Calculations on Cd₈S₆TeSe in Pm, No. 6 with r2SCAN meta-GGA yield an average distance from the Cd site to its 4 nearest neighbors of 2.600 angstrom.